formula; case; theory; remark; energy of the heaped or upright form relative to the flat-lying form [eV]
4-atom tantalum nucleus on the surface of monolayer MoSe₂; prior to any reaction with the substrate; DFT (PBEsol); "the same calculation in r2SCAN+rVV10 missed its lab check; rests on an intact structure that is metastable against reacting with the surface; the program warned about an electronic state; the flat form isn't level"; -1.09
4-atom Nb cluster on the bare, p(2×2)-reconstructed Si(100) surface with buckled dimers; prior to any reaction with the substrate; HSE06+D3(BJ)//r²SCAN+rVV10; "the same calculation in r2SCAN+rVV10 missed its lab check; an atom lies within the surface; may include a change of the surface itself; the flat form isn't level"; 1.95
a 4-atom Mn cluster on monolayer MoTe2; unreacted with the surface; HSE06+D3(BJ)//r²SCAN+rVV10; "the same calculation in r2SCAN+rVV10 missed its lab check; rests on an intact structure that is metastable against reacting with the surface"; 0.29
cluster of 3 Re atoms on α-cristobalite SiO₂(101) with 4.9 surface F per nm²; prior to any reaction with the substrate; r²SCAN+rVV10; "this method missed its lab check; rests on an intact structure that is metastable against reacting with the surface"; -0.13
Pt_3/1T-PtSe₂ (monolayer); prior to any reaction with the substrate; DFT (PBEsol); "the same calculation in r2SCAN+rVV10 missed its lab check; rests on an intact structure that is metastable against reacting with the surface"; 0.38
In_6/1T-HfS₂ (monolayer); prior to any reaction with the substrate; HSE06+D3(BJ)//r²SCAN+rVV10; "the same calculation in r2SCAN+rVV10 missed its lab check; a larger cell may hold a lower, longer shape; the program warned about an electronic state"; 0.49